[r2SCAN meta-GGA] hexagonal InFeO3, pressure: 12 GPa (remark: not the ground state): change in volume = -5.594 %
[r2SCAN meta-GGA] BeCN2 [I-42d], pressure: 12 GPa: change in volume = -10.72 %
[r2SCAN meta-GGA] AlB4N5 [R3m], pressure: 5 GPa: change in volume = -1.469 %
[HSE06+D3] AsAt3 [R-3], pressure: 1.5 GPa: change in volume = -14.34 %
[HSE06 hybrid DFT] K2BaTa2O7 [I4/mmm], pressure: 4 GPa: change in volume = -3.432 %
[r2SCAN meta-GGA] GeSiC2 [R3m], at 15 GPa: change in volume = -6.745 %
[r2SCAN meta-GGA] Pb3Sn2SeTe4 [I4mm], pressure: 3 GPa: change in volume = -6.408 %
[DFT (PBEsol)] TiCo2Al2 [I4/mmm], at 2 GPa: change in volume = -1.264 %
[r2SCAN meta-GGA] η-Ti3N2, pressure: 5 GPa: change in volume = -2.143 %
[rVV10] MoSbBi [I4/mmm], pressure: 4 GPa: change in volume = -6.646 %
[HSE06 hybrid DFT] ordered Cd0.75Zn0.25S0.5Te0.5 [P3m1], pressure: 3 GPa: change in volume = -5.244 %
[r2SCAN meta-GGA] ordered Zr0.25Ti0.75S2 [R-3m], pressure: 1.5 GPa: change in volume = -2.747 %
[r2SCAN+D3(BJ)] platinum(IV) selenide [R-3m], pressure: 2 GPa: change in volume = -4.538 %
[r2SCAN meta-GGA] PdNiAgIn2 [P3m1], at 4 GPa: change in volume = -3.279 %
[r2SCAN meta-GGA] Al6PAs5 [P-4m2], pressure: 3 GPa: change in volume = -3.474 %
[r2SCAN+D3(BJ)] TaMo3Se7Te [P3m1], pressure: 1.5 GPa: change in volume = -3.081 %